Task: estimate the DFT-r2SCAN result for Hf migration by the vacancy mechanism in CuAl2 [I4/mcm] (on Al's site, paired with a vacancy of Al, rich limits set by the pure elements or spontaneous vacancies, ignoring other compounds) (remark: this method missed its lab check; diffusion in real samples may be far faster).
Answer: Cu-rich activation energy for diffusion via equilibrium vacancies 1.76 eV and Al-rich activation energy for diffusion via equilibrium vacancies 2.00 eV

Q: What does optB86b-vdW on r²SCAN geometries give for vacancy-assisted tungsten migration in Re [P63/mmc] (substitutional on the Re site, paired with V_Re) (remark: the same calculation in r2SCAN missed its lab check on differences between solutes)?
A: The intrinsic diffusion activation energy (equilibrium vacancies) is 4.96 eV and the extrinsic diffusion activation energy (fixed vacancy concentration) is 1.62 eV.

Q: What does RPBE on r²SCAN geometries give for vacancy-assisted iron migration in TiSi2 [Fddd] (Ti-substitutional, in a pair with V_Ti, axes chosen so that c > b > a, rich limits at Δμ_i = 0 or zero vacancy formation energy, whichever is reached first, without other compounds) (remark: the same calculation in r2SCAN missed its lab check; an upper bound; a lower path may be missing; diffusion in real samples may be far faster)?
A: The Ti-rich activation energy for diffusion via equilibrium vacancies is 7.08 eV and the Si-rich activation energy for diffusion via equilibrium vacancies is 5.53 eV.

Task: estimate the optB86b-vdW on r²SCAN geometries result for vacancy-assisted titanium migration in TaC [Fm-3m] (Ta-substitutional, in a pair with V_Ta, rich limits at Δμ_i = 0 or zero vacancy formation energy, whichever is reached first, without other compounds) (remark: the same calculation in r2SCAN missed its lab check; diffusion in real samples may be far faster).
Answer: Ta-rich activation energy for diffusion via equilibrium vacancies 8.61 eV and C-rich activation energy for diffusion via equilibrium vacancies 8.01 eV

Q: What does RPBE on r²SCAN geometries give for vacancy-assisted manganese migration in RuAl [Pm-3m] (Ru-substitutional, in a pair with V_Ru, rich limits at Δμ_i = 0 or zero vacancy formation energy, whichever is reached first, without other compounds) (remark: the same calculation in r2SCAN missed its lab check; an upper bound; diffusion in real samples may be far faster)?
A: The Ru-rich activation energy for diffusion via equilibrium vacancies is 3.68 eV and the Al-rich activation energy for diffusion via equilibrium vacancies is 2.41 eV.

Q: What does RPBE on r²SCAN geometries give for Ir migration by the vacancy mechanism in Al3Sc [Pm-3m] (on Al's site, paired with a vacancy of Al, rich limits set by the pure elements or spontaneous vacancies, ignoring other compounds) (remark: the same calculation in r2SCAN missed its lab check; diffusion in real samples may be far faster)?
A: The Al-rich activation energy for diffusion via equilibrium vacancies is 3.11 eV and the Sc-rich activation energy for diffusion via equilibrium vacancies is 2.53 eV.

Q: What does RPBE on r²SCAN geometries give for vacancy-assisted cobalt migration in TiTaN2 [I41/amd] (atomically ordered alloy, impurity substituting for nitrogen and paired with a vacant nitrogen site) (remark: the same calculation in r2SCAN missed its lab check; diffusion in real samples may be far faster)?
A: The activation energy for diffusion including the vacancy formation energy relative to N2 is 3.43 eV.

Task: estimate the RPBE on r²SCAN geometries result for silicon vacancy migration in Ti3SiC2 [P63/mmc] (diffusion of the material's own atoms) (remark: the same calculation in r2SCAN missed its lab check; diffusion in real samples may be far faster).
Answer: activation energy of diffusion with equilibrium vacancies, referenced to bulk Si 2.62 eV

Task: estimate the PBEsol on r²SCAN geometries result for vacancy-assisted silver migration in NiAl [Pm-3m] (Al-substitutional, in a pair with V_Al, rich limits at Δμ_i = 0 or zero vacancy formation energy, whichever is reached first, without other compounds) (remark: the same calculation in r2SCAN missed its lab check; diffusion in real samples may be far faster).
Answer: Ni-rich activation energy for diffusion via equilibrium vacancies 3.01 eV and Al-rich activation energy for diffusion via equilibrium vacancies 4.13 eV

Q: What does DFT-r2SCAN give for vacancy-assisted molybdenum migration in Cu [Fm-3m] (substitutional on the Cu site, paired with V_Cu) (remark: this method missed its lab check on differences between solutes)?
A: The intrinsic diffusion activation energy (equilibrium vacancies) is 1.96 eV and the extrinsic diffusion activation energy (fixed vacancy concentration) is 0.80 eV.

Task: estimate the optB86b-vdW on r²SCAN geometries result for nickel vacancy migration in NiSi [Pnma] (matrix self-diffusion, conventional cell b < a < c, Δμ_i ≤ 0 and vacancy E_f ≥ 0 as the only bounds on the rich limits, no limits from other compounds) (remark: the same calculation in r2SCAN missed its lab check; an upper bound; diffusion in real samples may be far faster).
Answer: Ni-rich activation energy for diffusion via equilibrium vacancies 4.36 eV and Si-rich activation energy for diffusion via equilibrium vacancies 3.38 eV

Q: What does optB86b-vdW on r²SCAN geometries give for vacancy-assisted aluminum migration in Nb [Im-3m] (substitutional on the Nb site, paired with V_Nb) (remark: the same calculation in r2SCAN missed its lab check on differences between solutes)?
A: The intrinsic diffusion activation energy (equilibrium vacancies) is 3.25 eV and the extrinsic diffusion activation energy (fixed vacancy concentration) is 0.45 eV.

Q: What does DFT-r2SCAN give for tantalum vacancy migration in Ta2C [P-3m1] (self-diffusion, chemical potential range limited by elemental solids or spontaneous vacancy formation, neighboring compounds on the phase diagram disregarded) (remark: this method missed its lab check; diffusion in real samples may be far faster)?
A: The Ta-rich activation energy for diffusion via equilibrium vacancies is 8.58 eV and the C-rich activation energy for diffusion via equilibrium vacancies is 7.48 eV.

Q: What does RPBE on r²SCAN geometries give for vacancy-assisted titanium migration in W [Im-3m] (substitutional on the W site, paired with V_W) (remark: the same calculation in r2SCAN missed its lab check on differences between solutes)?
A: The intrinsic diffusion activation energy (equilibrium vacancies) is 5.03 eV and the extrinsic diffusion activation energy (fixed vacancy concentration) is 1.79 eV.

Q: What does DFT-r2SCAN give for vacancy-assisted aluminum migration in Ir [Fm-3m] (substitutional on the Ir site, paired with V_Ir) (remark: this method missed its lab check on differences between solutes)?
A: The intrinsic diffusion activation energy (equilibrium vacancies) is 4.10 eV and the extrinsic diffusion activation energy (fixed vacancy concentration) is 2.44 eV.

Q: What does PBEsol on r²SCAN geometries give for vacancy-assisted silicon migration in TaN [P-6m2] (Ta-substitutional, in a pair with V_Ta, rich limits at Δμ_i = 0 or zero vacancy formation energy, whichever is reached first, without other compounds) (remark: the same calculation in r2SCAN missed its lab check; a structure wasn't relaxed in its final electronic state; diffusion in real samples may be far faster)?
A: The Ta-rich activation energy for diffusion via equilibrium vacancies is 6.44 eV and the N-rich activation energy for diffusion via equilibrium vacancies is 3.77 eV.

Task: estimate the DFT-r2SCAN result for iridium vacancy migration in IrO2 [P42/mnm] (self-diffusion, chemical potential range limited by elemental solids or spontaneous vacancy formation, neighboring compounds on the phase diagram disregarded) (remark: this method missed its lab check; a lower path may be missing; diffusion in real samples may be far faster).
Answer: Ir-rich activation energy for diffusion via equilibrium vacancies 8.78 eV and O-rich activation energy for diffusion via equilibrium vacancies 5.92 eV

Q: What does DFT-r2SCAN give for vacancy-assisted cobalt migration in Ti2AlC [P63/mmc] (substitutional on the Al site, paired with V_Al) (remark: this method missed its lab check; a lower path may be missing; diffusion in real samples may be far faster)?
A: The activation energy of diffusion with equilibrium vacancies, referenced to bulk Al is 3.77 eV.

Q: What does DFT-r2SCAN give for vacancy-assisted magnesium migration in WC [P-6m2] (W-substitutional, in a pair with V_W, rich limits at Δμ_i = 0 or zero vacancy formation energy, whichever is reached first, without other compounds) (remark: this method missed its lab check; may not be converged with the cell's size; diffusion in real samples may be far faster)?
A: The W-rich activation energy for diffusion via equilibrium vacancies is 9.30 eV and the C-rich activation energy for diffusion via equilibrium vacancies is 8.84 eV.

Q: What does PBEsol on r²SCAN geometries give for vacancy-assisted cobalt migration in V2AlC [P63/mmc] (substitutional on the Al site, paired with V_Al) (remark: the same calculation in r2SCAN missed its lab check; diffusion in real samples may be far faster)?
A: The activation energy of diffusion with equilibrium vacancies, referenced to bulk Al is 3.89 eV.

Task: estimate the DFT-r2SCAN result for vacancy-assisted silicon migration in Ti2AlN [P63/mmc] (substitutional on the Al site, paired with V_Al) (remark: this method missed its lab check; diffusion in real samples may be far faster).
Answer: activation energy of diffusion with equilibrium vacancies, referenced to bulk Al 3.93 eV

Q: What does DFT-r2SCAN give for vacancy-assisted zinc migration in TiAl3 [I4/mmm] (Al-substitutional, in a pair with V_Al, rich limits at Δμ_i = 0 or zero vacancy formation energy, whichever is reached first, without other compounds) (remark: this method missed its lab check; an upper bound; diffusion in real samples may be far faster)?
A: The Ti-rich activation energy for diffusion via equilibrium vacancies is 2.94 eV and the Al-rich activation energy for diffusion via equilibrium vacancies is 3.51 eV.

Q: What does optB86b-vdW on r²SCAN geometries give for Pt migration by the vacancy mechanism in WSi2 [I4/mmm] (on W's site, paired with a vacancy of W, rich limits set by the pure elements or spontaneous vacancies, ignoring other compounds) (remark: the same calculation in r2SCAN missed its lab check; may not be converged with the cell's size; an upper bound; diffusion in real samples may be far faster)?
A: The W-rich activation energy for diffusion via equilibrium vacancies is 8.81 eV and the Si-rich activation energy for diffusion via equilibrium vacancies is 7.89 eV.

Task: estimate the PBEsol on r²SCAN geometries result for Ru migration by the vacancy mechanism in NbN [P-6m2] (on Nb's site, paired with a vacancy of Nb, rich limits set by the pure elements or spontaneous vacancies, ignoring other compounds) (remark: the same calculation in r2SCAN missed its lab check; diffusion in real samples may be far faster).
Answer: Nb-rich activation energy for diffusion via equilibrium vacancies 5.92 eV and N-rich activation energy for diffusion via equilibrium vacancies 3.26 eV

Task: estimate the DFT-r2SCAN result for vacancy-assisted cobalt migration in Ti5Si3 [P63/mcm] (Ti-substitutional, in a pair with V_Ti, rich limits at Δμ_i = 0 or zero vacancy formation energy, whichever is reached first, without other compounds) (remark: this method missed its lab check; diffusion in real samples may be far faster).
Answer: Ti-rich activation energy for diffusion via equilibrium vacancies 5.41 eV and Si-rich activation energy for diffusion via equilibrium vacancies 4.11 eV

Q: What does DFT-r2SCAN give for vacancy-assisted magnesium migration in TaSi2 [P6222] (Si-substitutional, in a pair with V_Si, rich limits at Δμ_i = 0 or zero vacancy formation energy, whichever is reached first, without other compounds) (remark: this method missed its lab check; diffusion in real samples may be far faster)?
A: The Ta-rich activation energy for diffusion via equilibrium vacancies is 2.25 eV and the Si-rich activation energy for diffusion via equilibrium vacancies is 2.94 eV.

Q: What does optB86b-vdW on r²SCAN geometries give for vacancy-assisted titanium migration in Ta2N [P-31m] (Ta-substitutional, in a pair with V_Ta, rich limits at Δμ_i = 0 or zero vacancy formation energy, whichever is reached first, without other compounds) (remark: the same calculation in r2SCAN missed its lab check; diffusion in real samples may be far faster)?
A: The Ta-rich activation energy for diffusion via equilibrium vacancies is 6.09 eV and the N-rich activation energy for diffusion via equilibrium vacancies is 4.54 eV.

Q: What does RPBE on r²SCAN geometries give for Cu migration by the vacancy mechanism in CoSi2 [Fm-3m] (on Si's site, paired with a vacancy of Si, rich limits set by the pure elements or spontaneous vacancies, ignoring other compounds) (remark: the same calculation in r2SCAN missed its lab check; a structure wasn't relaxed in its final electronic state; diffusion in real samples may be far faster)?
A: The Co-rich activation energy for diffusion via equilibrium vacancies is 2.54 eV and the Si-rich activation energy for diffusion via equilibrium vacancies is 3.16 eV.

Q: What does optB86b-vdW on r²SCAN geometries give for osmium vacancy migration in Os [P63/mmc] (diffusion of the material's own atoms)?
A: The intrinsic diffusion activation energy (equilibrium vacancies) is 6.39 eV.

Q: What does DFT-r2SCAN give for Al migration by the vacancy mechanism in MoC [P-6m2] (on Mo's site, paired with a vacancy of Mo, rich limits set by the pure elements or spontaneous vacancies, ignoring other compounds) (remark: this method missed its lab check; diffusion in real samples may be far faster)?
A: The Mo-rich activation energy for diffusion via equilibrium vacancies is 8.04 eV and the C-rich activation energy for diffusion via equilibrium vacancies is 7.62 eV.

Q: What does optB86b-vdW on r²SCAN geometries give for vacancy-assisted silicon migration in TiN [Fm-3m] (N-substitutional, in a pair with V_N, rich limits at Δμ_i = 0 or zero vacancy formation energy, whichever is reached first, without other compounds) (remark: the same calculation in r2SCAN missed its lab check; diffusion in real samples may be far faster)?
A: The Ti-rich activation energy for diffusion via equilibrium vacancies is 2.58 eV and the N-rich activation energy for diffusion via equilibrium vacancies is 5.09 eV.

Task: estimate the optB86b-vdW on r²SCAN geometries result for vacancy-assisted copper migration in MoP [P-6m2] (P-substitutional, in a pair with V_P, rich limits at Δμ_i = 0 or zero vacancy formation energy, whichever is reached first, without other compounds) (remark: the same calculation in r2SCAN missed its lab check; diffusion in real samples may be far faster).
Answer: Mo-rich activation energy for diffusion via equilibrium vacancies 3.68 eV and P-rich activation energy for diffusion via equilibrium vacancies 5.05 eV